DFT results

HISS gives the silicon self-interstitial (Siᵢ) in β-silicon nitride (overall spin moment 1 μB when the defect charge is -1, 0 μB when it is -2) (remark: such values missed their lab check) a relaxation energy (charge -1, from the geometry of charge -2) of 1.77 eV, a Huang Rhys factor (charge -1, from the geometry of charge -2) of 44, an effective phonon energy (charge -1, along the -1/-2 configuration coordinate) of 37 meV, a relaxation energy (charge -2, from the geometry of charge -1) of 0.88 eV, a Huang Rhys factor (charge -2, from the geometry of charge -1) of 22 and an effective phonon energy (charge -2, along the -1/-2 configuration coordinate) of 34 meV. DFT (r2SCAN) predicts that a tantalum-for-hafnium substitution (Ta_Hf) in monoclinic hafnium oxide (overall spin moment 0 μB when the defect charge is +1, 1 μB when it is 0) (remark: such values missed their lab check) has a relaxation energy (charge +1, from the geometry of charge 0) of 0.80 eV, a Huang Rhys factor (charge +1, from the geometry of charge 0) of 14, an effective phonon energy (charge +1, along the +1/0 configuration coordinate) of 48 meV and an effective phonon energy (charge 0, along the +1/0 configuration coordinate) of 45 meV. HISS gives a tin substitutional adjacent to hydrogen at an interstitial site (Sn_Ge–Hᵢ) in diamond-cubic germanium (total magnetic moment 0 μB for q = +1 and 1 μB for q = 0, metastable configuration at q = 0) (remark: one charge is never the lowest (negative U); the pair isn't bound at some charges; from an extrapolated curve; such values missed their lab check) a relaxation energy (charge 0, from the geometry of charge +1) of 0.05 eV and a Huang Rhys factor (charge 0, from the geometry of charge +1) of 3.4. hybrid DFT (HSE06) gives a manganese-for-gallium substitution (Mn_Ga) in InGaZnO₄ (IGZO) [#10] (ordered cations, spin moment of 3 μB in the +1 charge state and 4 μB in the 0 charge state) (remark: such values missed their lab check) a relaxation energy (charge +1, from the geometry of charge 0) of 1.14 eV, a Huang Rhys factor (charge +1, from the geometry of charge 0) of 31, an effective phonon energy (charge +1, along the +1/0 configuration coordinate) of 32 meV, a relaxation energy (charge 0, from the geometry of charge +1) of 1.36 eV, a Huang Rhys factor (charge 0, from the geometry of charge +1) of 38 and an effective phonon energy (charge 0, along the +1/0 configuration coordinate) of 32 meV.